{"formula": "Al2InN2P", "sg": "Cm, monoclinic", "xc": "DFT (r2SCAN)", "calculated bandgap [eV]": 0.0}
{"formula": "Fe2NiPt5", "sg": "I4/mmm, tetragonal", "case": "-1.2% biaxial strain parallel to (001)", "xc": "HISS", "mean atomic volume [Å³ per atom]": 14}
{"formula": "Ir2Ti2Y", "sg": "Fmmm, orthorhombic", "xc": "DFT (r2SCAN)", "mean atomic volume [Å³ per atom]": 19}
{"formula": "Ba2LaTaSe6", "sg": "R-3", "xc": "hybrid DFT (HSE06)", "mean atomic volume [Å³ per atom]": 31}
{"formula": "Cd2InNaS4", "sg": "I-42m, tetragonal", "xc": "PET-MAD-S 1.6 (machine-learned potential)", "E_form [eV/atom]": -1.0}
{"formula": "MgSe3Te2Zn4", "sg": "R3m, rhombohedral", "xc": "N12", "mean atomic volume [Å³ per atom]": 26}
{"formula": "CsRbHgF6", "sg": "P3m1", "xc": "r²SCAN+rVV10", "remark": "doubtful: the average over energy may be far from the value at the Fermi level itself, and can even change the other way", "density of states N(E) averaged over approximately EF ± 0.2 eV [states/eV per atom]": 1.070}
{"formula": "In4LaO12Y3", "sg": "Pm, monoclinic", "xc": "SevenNet-0 (machine-learned potential)", "mean atomic volume [Å³ per atom]": 14}
{"formula": "Ga5P4Sb", "sg": "R3m", "case": "at 3 GPa", "xc": "DFT (r2SCAN)", "volume change [%]": -3.505}
{"formula": "Ba2NiO6Se", "sg": "Fm-3m, cubic", "xc": "PBEsol+SOC", "remark": "not the ground state", "density of states N(E) averaged over approximately EF ± 0.2 eV [states/eV per atom]": 0.500, "maximum atom-resolved spin moment [μ_B]": 1.450, "magnitude of the largest atomic orbital magnetic moment [μ_B]": 0.279}
{"formula": "Ag4Au2NbS8Ta", "sg": "P-4m2, tetragonal", "case": "-1% biaxial strain parallel to (001)", "xc": "DFT (PBEsol)", "mean atomic volume [Å³ per atom]": 25}
{"formula": "N3Sc4", "sg": "Pm-3m, cubic", "xc": "hybrid DFT (HSE06)", "mean atomic volume [Å³ per atom]": 13}